Calculated properties

GGA-PBEsol run on BaMg2Au (space group Cmcm) finished: volume per atom = 27.1 Å3/atom
GGA-PBEsol run on FeCo3Ni2 (space group P3m1) finished: volume per atom = 10.5 Å3/atom
GGA-PBEsol run on Ac2S2Te (space group P-3m1) finished: volume per atom = 32.1 Å3/atom
vdW-DF-C09 run on KLiCdO2 (space group C2/m) finished: volume per atom = 15.3 Å3/atom
GGA-PBEsol run on Cu2Bi2HfO4S2 (space group Fmmm) finished: volume per atom = 14.2 Å3/atom
EAM (force field) run on Ta5W4 (space group I4/mmm) finished: volume per atom = 16.9 Å3/atom
PET-MAD-S 1.6 (machine-learned potential) run on CuPd5AuSn (space group Amm2) finished: volume per atom = 15.6 Å3/atom
MACE-MPA-0 (machine-learned potential) run on LiRuO2 (space group Pnnm) finished: volume per atom = 9.2 Å3/atom